tetragonal Ti₃WMn₂ (P4/mmm, tetragonal) by DFT-r2SCAN → average volume per atom 15.5 Å³ per atom